Simulation summary

Q: What does HSE06+SOC give for conduction electrons in ScI3 (R-3)?
A: The Seebeck coefficient at 300 K (doping 1e+18 per cm³) is -727 μV/K, the Seebeck coefficient at 300 K (doping 1e+19 per cm³) is -528 μV/K, the Seebeck coefficient at 300 K (doping 1e+20 per cm³) is -331 μV/K and the Seebeck coefficient at 300 K (doping 1e+21 per cm³) is -141 μV/K.

Q: What does DFT-r2SCAN give for ZnAlPSe (R3m)?
A: The rms displacement along one axis at 298 K (Zn) is 0.106 Å, the rms displacement along one axis at 298 K (Al) is 0.088 Å, the rms displacement along one axis at 298 K (P) is 0.084 Å and the rms displacement along one axis at 298 K (Se) is 0.090 Å.

Task: estimate the DFT-r2SCAN result for CuRhO2 (P6_3/mmc) (at a temperature of 300 K).
Answer: frequency below which heat is carried in 100 nm grains (50%) 158 cm-1 and frequency below which heat is carried in 100 nm grains (90%) 258 cm-1

Task: estimate the r²SCAN+U result for Na2Ni3(PO4)2(OH)2 (C2/m).
Answer: isochoric specific heat at 298 K 0.697 J/(g K)

Q: What does DFT-r2SCAN give for Y3AgGeS7 (P63) (at 300 K)?
A: The frequency below which heat is carried in 100 nm grains (50%) is 48 cm-1 and the frequency below which heat is carried in 100 nm grains (90%) is 103 cm-1.

Q: What does DFT-r2SCAN give for S 2p core electrons in BaFe2S3 (Pm) (reference: 2H-TaS2, in space group 194)?
A: The binding energy from the valence band top is 161.10 eV, the binding energy shift is 0.29 eV, the initial state part of the shift is -0.03 eV and the screening part of the shift is 0.33 eV.

Q: What does r²SCAN+rVV10 and r²SCAN give for hexagonal LaBr3?
A: The strongest infrared line is 120 cm-1, the strongest infrared line's intensity is 232 km/mol, the total infrared intensity is 565 km/mol and the highest polar longitudinal frequency is 189 cm-1.

Q: What does r²SCAN+SOC give for hole-type charge carriers in AgO (P2_1/c) (remark: The undoped crystal's own electrons and holes change the coefficient by 10 μV/K or more up to 10¹⁹ per cm³ at 300 K, up to 10²⁰ at 600 K and up to 10²¹ at 900 K, and the second set's often at heavier doping and lower temperature too. Those values, of which some even have their sign reversed, hang on the gap, and on giving electrons and holes the same relaxation time. r2SCAN usually makes a gap too narrow. HSE06 gives these bands a gap of 0.84 eV)?
A: The Seebeck coefficient at 300 K (doping 1e+18 per cm³) is -126 μV/K, the Seebeck coefficient at 300 K (doping 1e+19 per cm³) is 201 μV/K, the Seebeck coefficient at 300 K (doping 1e+20 per cm³) is 267 μV/K and the Seebeck coefficient at 300 K (doping 1e+21 per cm³) is 103 μV/K.

Q: What does DFT-r2SCAN give for K6CdO4 (P6_3mc)?
A: The electronic permittivity is 3.15, the ionic permittivity is 6.08, the refractive index is 1.77, the birefringence is 0.006, the reflectance below the gap is 0.078 and the electronic polarisability is 21.4 Å³ per formula unit.

Task: estimate the r²SCAN+U result for CoNb2O6 (Pbcn) (at 300 K).
Answer: frequency below which heat is carried in 100 nm grains (50%) 85 cm-1 and frequency below which heat is carried in 100 nm grains (90%) 236 cm-1

Task: estimate the DFT-r2SCAN result for CsCl-type MgPd (Pm-3m).
Answer: vibrational free energy (50 K) 33 meV/atom, vibrational free energy (100 K) 30 meV/atom, vibrational free energy (200 K) 11 meV/atom, vibrational free energy (298 K) -17 meV/atom, vibrational free energy (600 K) -148 meV/atom and vibrational free energy (1000 K) -380 meV/atom

Q: What does r²SCAN+rVV10 give for BaEr2Se4 (Pnma)?
A: The rms displacement at 298 K (Ba, a) is 0.098 Å, the rms displacement at 298 K (Ba, b) is 0.089 Å, the rms displacement at 298 K (Ba, c) is 0.101 Å, the rms displacement at 298 K (Er, a) is 0.093 Å, the rms displacement at 298 K (Er, b) is 0.085 Å and the rms displacement at 298 K (Er, c) is 0.088 Å.

Task: estimate the DFT-r2SCAN result for CuBeGaSe3 (Cm) (at a temperature of 300 K).
Answer: frequency below which heat is carried in 100 nm grains (50%) 58 cm-1 and frequency below which heat is carried in 100 nm grains (90%) 129 cm-1

Q: What does DFT-r2SCAN give for LuH3 (P-3c1) (remark: has imaginary modes)?
A: The most imaginary phonon frequency is -448 cm-1.

Q: What does DFT-r2SCAN give for Sr3Sc2MoO9 (C2/m)?
A: The energy of formation is -3.23 eV/atom.

Task: estimate the DFT-r2SCAN result for LaTmO3 (Pnma).
Answer: rms displacement along one axis at 0 K (La) 0.034 Å, rms displacement along one axis at 0 K (Tm) 0.029 Å and rms displacement along one axis at 0 K (O) 0.061 Å

Q: What does DFT-r2SCAN give for Sr2BN2I (P21/m) (at 300 K)?
A: The median speed (heat carriers along the best direction) is 1.2 km/s and the median lifetime (heat carriers along the best direction) is 5.9 ps.

Q: What does DFT-r2SCAN give for Y2Pd2O7 (Fd-3m) (at a temperature of 600 K)?
A: The cubic forces at classical thermal displacements percent of harmonic is 18, the four phonon percent of heat carrying phonons scattering is 8 and the tunnelling percent of conductivity is 9.

Task: estimate the DFT-r2SCAN result for RbK2Zn2F7 (I4/mmm).
Answer: vibrational free energy (50 K) 38 meV/atom, vibrational free energy (100 K) 35 meV/atom, vibrational free energy (200 K) 19 meV/atom, vibrational free energy (298 K) -7 meV/atom, vibrational free energy (600 K) -128 meV/atom and vibrational free energy (1000 K) -348 meV/atom

Q: What does DFT-r2SCAN give for SrCuScS3 (Cmcm) (at a temperature of 600 K)?
A: The frequency below which heat is carried in 100 nm grains (50%) is 75 cm-1 and the frequency below which heat is carried in 100 nm grains (90%) is 196 cm-1.

Task: estimate the DFT-r2SCAN result for Hf2TiPt4Sb4 (I-42m) (at 300 K).
Answer: lattice thermal conductivity within one 100 nm grain (a) 5.3 W/(m K), lattice thermal conductivity within one 100 nm grain (b) 5.3 W/(m K) and lattice thermal conductivity within one 100 nm grain (c) 3.9 W/(m K)

Q: What does r²SCAN+SOC give for conduction electrons in MgZnPtO4 (Imma)?
A: The Seebeck coefficient at 600 K (doping 1e+18 per cm³) is -570 μV/K, the Seebeck coefficient at 600 K (doping 1e+19 per cm³) is -377 μV/K, the Seebeck coefficient at 600 K (doping 1e+20 per cm³) is -220 μV/K and the Seebeck coefficient at 600 K (doping 1e+21 per cm³) is -112 μV/K.

Q: What does r²SCAN+rVV10 give for TlNbOBr4 (C2)?
A: The rms displacement along one axis at 0 K (Tl) is 0.049 Å, the rms displacement along one axis at 0 K (Nb) is 0.039 Å, the rms displacement along one axis at 0 K (O) is 0.063 Å and the rms displacement along one axis at 0 K (Br) is 0.051 Å.

Task: estimate the r²SCAN+SOC result for electrons in Ag2CuVTe4 (P-42m) (remark: The undoped crystal's own electrons and holes change the coefficient by 10 μV/K or more up to 10¹⁹ per cm³ at 600 K and up to 10²⁰ at 900 K, and the second set's often at heavier doping and lower temperature too. Those values, of which some even have their sign reversed, hang on the gap, and on giving electrons and holes the same relaxation time. r2SCAN usually makes a gap too narrow).
Answer: highest power factor over relaxation time (300 K) 15 ×10¹⁰ W/(m K² s), highest power factor over relaxation time (600 K) 31 ×10¹⁰ W/(m K² s) and highest power factor over relaxation time (900 K) 38 ×10¹⁰ W/(m K² s)

Q: What does DFT-r2SCAN give for La2MoO6 (I41/acd)?
A: The thermal expansion at 300 K (a) is 11.6 ppm/K, the thermal expansion at 300 K (b) is 11.6 ppm/K and the thermal expansion at 300 K (c) is 7.5 ppm/K.

Task: estimate the r²SCAN+SOC result for hole-type charge carriers in Rh3InSnSe2 (R-3m) (remark: The undoped crystal's own electrons and holes change the coefficient by 10 μV/K or more up to 10²⁰ per cm³ at 300 K, up to 10²¹ at 600 K and up to 10²¹ at 900 K, and the second set's often at heavier doping and lower temperature too. Those values, of which some even have their sign reversed, hang on the overlap, and on giving electrons and holes the same relaxation time. r2SCAN can close a real gap. HSE06 gives these bands no gap).
Answer: Seebeck coefficient at 900 K (doping 1e+18 per cm³) -8 μV/K, Seebeck coefficient at 900 K (doping 1e+19 per cm³) -8 μV/K, Seebeck coefficient at 900 K (doping 1e+20 per cm³) -4 μV/K and Seebeck coefficient at 900 K (doping 1e+21 per cm³) 32 μV/K

Q: What does r²SCAN+U give for Ca3NiMnO6 (R-3c) (at a temperature of 300 K)?
A: The cubic forces at classical thermal displacements percent of harmonic is 14, the four phonon percent of heat carrying phonons scattering is 6 and the tunnelling percent of conductivity is 13.

Q: What does DFT-HSE06 give for AgCuFe2O4 (P-6m2)?
A: The electronic permittivity is 6.15, the refractive index is 2.48, the birefringence is 0.165, the reflectance below the gap is 0.181 and the electronic polarisability is 14.4 Å³ per formula unit.

Task: estimate the r²SCAN+SOC result for TiMo2Se4S2 (P3m1) (remark: The undoped crystal's own electrons and holes change the coefficient by 10 μV/K or more up to 10²⁰ per cm³ at 300 K, up to 10²⁰ at 600 K and up to 10²¹ at 900 K, and the second set's often at heavier doping and lower temperature too. Those values, of which some even have their sign reversed, hang on the overlap, and on giving electrons and holes the same relaxation time. r2SCAN can close a real gap. HSE06 gives these bands a gap of 0.05 eV).
Answer: undoped Seebeck coefficient (a, 300 K) -40 μV/K, undoped Seebeck coefficient (a, 600 K) -5 μV/K and undoped Seebeck coefficient (a, 900 K) 26 μV/K

Q: What does DFT-r2SCAN give for Cu2InAlS4 (I-42m)?
A: The rms displacement at 298 K (S, c) is 0.091 Å and the rms displacement at 298 K (S, perpendicular to c) is 0.095 Å.

Task: estimate the DFT-PBEsol result for Sr3Fe2O7 (I4/mmm).
Answer: resistivity at 300 K (a) 30 μΩ cm and resistivity at 300 K (c) 5300 μΩ cm

Q: What does DFT-r2SCAN give for CuMgO2 (Cmme) (at 600 K)?
A: The cubic forces at classical thermal displacements percent of harmonic is 24, the four phonon percent of heat carrying phonons scattering is 16 and the tunnelling percent of conductivity is 7.